We ran DFT-LDA on AuBiF4 [#65] and found that its computed Eg is 0.25 eV.